First-principles data

Crystal  Space group  System  Method  Remark  Result
O vacancy holding one H in amorphous In-Ga-Sn-Zn oxide (In:Ga:Sn:Zn = 2:1:1:2)  -  charge +1, with H bonded to Zn at 1.74 Å, Ga at 1.80 Å, In at 2.11 Å, and 2.73 Å from the nearest O  r2SCAN  a learned potential made the glass; this method's wavenumbers just missed their lab check  highest harmonic vibrational frequency of H 1253 cm-1; QB(H) -0.49 e
beta-SiC  -  O_{C} defect, charge +2  PBEsol  -  isotropic on-site force constant of O 8.1 eV/Å²
hydroxylated α-Al2O3(0001), with 15.3 bridging OH per nm²  -  band of the bend of CH bonded to two C and Hf (the 7th highest in wavenumber of 8 such; one mode per cell) at the reacting site after the step O-H* + Hf(MeCp)2Me(OMe) → O-Hf(MeCp)2(OMe)* + CH4, 1.4 nm² cell  r²SCAN+rVV10  not checked against measurements; the product may have lower forms  IR band intensity per simulation cell (electric field along the surface normal) 11 km/mol
monoclinic HfO2  P21/c  C on O's site next to C on O's site, charge +1, spin 1/2, on the O site with 3 Hf at a mean 2.08 Å and the O site with 3 Hf at a mean 2.08 Å, about C1 symmetry, nucleus: Hf with 6 O at 2.04 to 2.25 Å and 1 C at 2.33 Å, 3.25 Å from the atom with the most spin  DD-PBE0 on HSE06 geometries  -  atomic spin population (Voronoi partitioning) 0.052 electrons
gaseous Ti(OtBu)  -  name: (tert-butoxo)titanium  r²SCAN-D4//ωB97X-D3(BJ)  not checked against measurements; a ground state's spin is unsure  VIE 5.63 eV; first adiabatic ionization energy (cation relaxes to a rearranged structure) 5.81 eV; vertical electron affinity (VEA) 0.70 eV; adiabatic electron affinity (EA_a) 0.85 eV
free-standing (011) slab of polar orthorhombic (Pca21) Hf0.5Zr0.5O2 with 12 cation layers  -  polar axis c, Hf and Zr in alternate planes, with 1 × (F⁻ added on the positive face and O replaced by F on the negative face) per 37 Å² cell  r²SCAN+rVV10  not checked against measurements  surface energy per unit area (mean of both faces, relative to the crystal and free HF and H2O at 0 K) 1.19 J m-2; excess energy over the bulk monoclinic (P21/c) polymorph and free HF and H2O molecules at 0 K 270.0 meV per cation; bulk energy of the parent phase with respect to monoclinic P21/c bulk 38.7 meV per cation; vacuum-level shift on going from the negatively to the positively polarised face 2.18 eV
CuAu-type In0.5Ga0.5As  -  As_{In} defect, an ordered alloy, in its lowest form at each charge  HSE06  not checked against measurements  (+2/+1) charge transition level above the VBM at -1.5% hydrostatic volume change 0.397 eV; (+2/+1) charge transition level above the VBM at +1.5% hydrostatic volume change 0.386 eV; defect level E(+2/+1) − Ev, (001) biaxial strain of -2% 0.284 eV; defect level E(+2/+1) − Ev, (001) biaxial strain of +2% 0.439 eV; +2/+1 defect level measured from the valence band top at -1% strain under uniaxial stress along [100] of the tetragonal cell 0.327 eV; +2/+1 defect level measured from the valence band top at +1% strain under uniaxial stress along [100] of the tetragonal cell 0.376 eV
addition channel of the gas-phase MoO2Cl2 + HCHO reaction leading to Mo(HCOO)(OH)Cl2  -  -  ωB97X-D3(BJ)  -  Hirshfeld charge q_Mo in reactant 1 0.89 e; length of the hydrogen–carbon bond that reacts in the second reactant 1.12 Å; Mayer bond order of the reacting H-C bond in the second reactant 0.94
isolated neutral Sn–Re atom pair  -  lowest electronic state found  scalar-relativistic r²SCAN  -  energy of the second-lowest electron configuration found relative to the lowest at r = 0.4 Å 0.11 eV; energy of the second-lowest electron configuration found relative to the lowest at r = 0.45 Å 0.58 eV; energy of the second-lowest electron configuration found relative to the lowest at r = 1.3 Å 0.62 eV; energy of the second-lowest electron configuration found relative to the lowest at r = 1.4 Å 0.24 eV; energy of the second-lowest electron configuration found relative to the lowest at r = 1.5 Å 0.36 eV; energy of the second-lowest electron configuration found relative to the lowest at r = 1.6 Å 0.12 eV
In-Ga-Zn oxide (amorphous, 5:1:3 metal atomic ratio)  -  O atom (bonded to 2 In and 2 Zn; 2.77 Å from the defect) at interstitial H (charge -1; as H on metal; nearest metals In at 1.8 Å, In at 2.3 Å, In at 2.4 Å, Zn at 2.7 Å and In at 3.4 Å)  r2SCAN  such values missed their lab check; a learned potential made the glass; usually not the lowest form at this charge; includes a lasting rearrangement of the glass  ¹⁷O quadrupole coupling C_Q (eQV_zz/h) 3.57 MHz; ηQ 0.59
quartz (SiO2)  P3221  B_{Si}-H_{i}, charge -1, spin 1/2, about C1 symmetry, nucleus: O with 2 Si at 1.61 Å, 2.43 Å from the atom with the most spin  DD-PBE0 on HSE06 geometries  this charge is never the stable one  isotropic part of the ¹⁷O hyperfine tensor -13.2 MHz; oxygen-17 anisotropic hyperfine constant b, defined by A∥ = a + 2b -3.59 MHz; ¹⁷O CQ -5.55 MHz; atomic spin population (Voronoi partitioning) 0.019 electrons
RhSi  Pnma  (111) top surface, current in that plane and perpendicular to [1-10], single crystal with fully diffuse surfaces  r²SCAN + a Boltzmann size-effect model  not checked against measurements; its bulk resistivity comes from a calculation that missed its lab check  resistivity of a 5 nm wide square wire at 295 K 130 μΩ-cm; resistivity of a 10 nm wide square wire at 295 K 99.4 μΩ-cm; resistivity of a 20 nm wide square wire at 295 K 84.1 μΩ-cm
reaction between Si(CH3)3(OSiH3) and H3PO4 in aqueous solution giving Si(CH3)3(OP(O)(OH)2) and SiH3(OH)  -  undissociated molecules at 1 mol/L in pure water, no explicit solvent  ωB97M-V/C-PCM//B3LYP-D4  checked against only a few measurements  ΔG at 25 °C 0.9 kJ mol⁻¹
interstitial H in amorphous Ga-Zn oxide (Ga:Zn = 2:1)  -  mean over sites  HISS  a learned potential made the glass; not checked against measurements; some of its traps are shallow in r2SCAN, and may ionise in a larger cell  energy of a hydroxyl with two nearby trapped electrons relative to the hydride in charge state -1 -0.04 eV
interstitial molecular O2 in amorphous In-Ga-Zn-O with In:Ga:Zn of 3:1:2  -  at a site beside a void where it rests at charge 0 as a triplet O2 molecule, with O bonded to no metal, and O bonded to no metal  HISS  a learned potential made the glass; not checked against measurements, and a related check on crystals missed; one site in one model; includes a lasting rearrangement of the glass  effective correlation energy U -0.82 eV
bare amorphous InGaZnO4  -  C atom (bonded to 3 H and In; C-In 2.18 Å) of intact adsorbed (3-dimethylaminopropyl)dimethylindium, coverage 0.86 per nm²  PBEsol ΔSCF on r²SCAN+rVV10 geometries  its lab check passed, but had no case like this; one small patch, and a learned potential made the glass; partly dissociated, with a bond stretched by over 18%; at best metastable, as a reacted form is lower  carbon 1s ionisation energy referred to the adsorbate-free surface's vacuum level after calibration against a single measured line 290.23 eV
the gas-phase addition OsO4 + NH3 → OsO3(NH2)(OH)  -  -  transition-state theory with Eckart tunneling on ωB97M-V//ωB97X-D3(BJ)  not checked against measurements; may be far slower at low pressure  common logarithm of the limiting high-pressure reaction probability per collision at 100 °C -21.6; common logarithm of the limiting high-pressure reaction probability per collision at 200 °C -17.9; common logarithm of the limiting high-pressure reaction probability per collision at 300 °C -15.5; common logarithm of the limiting high-pressure reaction probability per collision at 400 °C -13.7
the reaction IrCl3* + H* → IrCl2* + HCl* on Si-terminated IrSi(011) (axes b < a < c)  -  -  RPBE//rev-vdW-DF2  a bond is so stretched that an adsorbate may be little more than its pieces; a lower path, on which other bonds change too, may exist  ΔE‡ from the separately adsorbed reactants 0.89 eV
bare Ru(0001)  -  reaction AlMe3 → AlMe2* + Me* (dissociative adsorption), 1.01 nm² cell  RPBE//r²SCAN+rVV10  not checked against measurements  pre-reaction adsorption energy, negative when bound -0.29 eV; energy of the product relative to the separated reactants -0.77 eV
3C-SiC (F-43m) at a substitutional Sn doping level of 4.5×10²⁰/cm³ (0.926% of C sites)  -  periodic array of neutral dopants, at the undoped r2SCAN lattice, no spin-orbit coupling  LAK on r²SCAN geometries  not checked against measurements  electron–dopant scattering potential (rms matrix element × cell volume) for states 1.44 Å⁻¹ apart and 0.00 eV from the band edge 110 eV Å³
Ni(P2O7)(H2O)4²⁻ ion in water solution  -  octahedral, triplet, ligand bound by 2 phosphoryl O; ligand, in any protonation state: pyrophosphate  B3LYP-D4/C-PCM with no outer waters  -  bond length from Ni to the ligand's phosphoryl O 2.044 Å; d_min(Ni–OH2) 2.117 Å; maximum Ni–O distance to coordinated water 2.127 Å
In-Ga-Zn oxide (amorphous, 2:1:1 metal atomic ratio)  -  O atom (bonded to 1 In and 3 Zn; 3.10 Å from the defect) at interstitial H (charge -1; as a hydroxyl; nearest metals Zn at 2.5 Å, Zn at 2.6 Å, In at 2.6 Å, In at 2.8 Å and Ga at 2.8 Å)  r2SCAN  not checked against measurements; a learned potential made the glass; metals trap two of the electrons, and in HSE06 such forms are almost never as stable as charge +1; includes a lasting rearrangement of the glass; without the cell's charged background, about 0.2 eV higher per unit of positive charge; with the core hole its sign may differ  ΔEB(O 1s, initial state) with respect to the pristine-film O average 0.13 eV; ΔEB(O 1s, initial state) with respect to the same site in the defect-free cell 0.04 eV
Al2Ca  Fd-3m  Ca vacancy  r²SCAN + transition-state theory with r²SCAN vibrations  this method missed its lab check on diffusion in compounds  log10(D_defect / cm² s⁻¹) at 300 °C -8.0
CH3CH2CH adsorbed on the Mo (110) facet  -  -  RPBE//rev-vdW-DF2  the same calculation in rev-vdW-DF2 missed its lab check  E_f (vs. CH4(g), H2(g)) 2.39 eV
Mo2N(001) slab (β phase, Mo/N termination) with CH2C(CH)CH2 adsorbed  -  -  r²SCAN+rVV10//rev-vdW-DF2  the same calculation in rev-vdW-DF2 missed its lab check; the program warned about an electronic state  E_f (vs. CH4(g), H2(g)) 2.62 eV
initially bare rutile TiO2(110), after adsorbing 2.6 HF per nm²  -  1.15 nm² cell  r²SCAN+rVV10  a rebuilt layer, which a real surface needn't reach; sensitive to the slab's thickness  broken back-bond count per simulation cell 2
amorphous Ta2O5 with 4.7×10¹⁴ OH/cm²  -  reaction O-H* + HfCp(OMe)3 → O-Hf(C5H5)(OMe)2* + MeOH (HfCp(OMe)3 = (cyclopentadienyl)trimethoxohafnium), 1.27 nm² cell  HSE06-D3(BJ)//r²SCAN+rVV10  r2SCAN+rVV10 missed its lab check on barriers; includes a rearrangement of the surface; one patch of a glass that a learned potential made; the slab has a lower form  reaction barrier from the adsorbed state 0.62 eV
Si(111) covered by 1 ML H (one per top Si atom)  -  etch step (*Si)SiCl3 + HCl(g) → *SiH + SiCl4(g) (HCl breaking the last Si-Si back bond; once the site has reacted with 2 HCl), 1.15 nm² cell  r²SCAN+rVV10  this method missed its lab check on barriers; a higher saddle may lie on the way; other bonds change too  energy barrier from the adsorbed state 1.72 eV; energy of the TS referenced to the separated reactants 1.54 eV; reverse barrier from the adsorbed products 2.39 eV; overall activation energy with desorption included, taken as the largest climb from any state to a later one 1.72 eV
the reaction Ti(N(CH3)2)2Cl2* + AlH2* → Ti(N(CH3)2)2Cl* + AlH2Cl* on Al-terminated Al3Ti(110)  -  -  RPBE//rev-vdW-DF2  -  ΔE‡ from the separately adsorbed reactants 0.50 eV
gas-phase dissociation Hf(OMe)3(SMe) → Hf(OMe)3 + SMe  -  -  ωB97M-V//ωB97X-D3(BJ)  not checked against measurements  ΔE_diss(0 K) 3.89 eV
La2MgNi2  P4/mbm  r2SCAN structure  LAK  -  a-axis ρ₀λ figure of merit in the constant-mean-free-path approximation 20.3 ×10⁻¹⁶ Ω m²; (ρ₀λ)_c, constant mean free path 13.8 ×10⁻¹⁶ Ω m²; ρ·λ (constant-MFP model, with ρ taken as 3/Tr σ) 17.5 ×10⁻¹⁶ Ω m²
ZrN  Fm-3m  slip by 1/2[1-10] on the (111) plane  PBEsol on r²SCAN geometries  not checked against measurements  unstable SFE with both in-plane and out-of-plane relaxation 1609 mJ/m²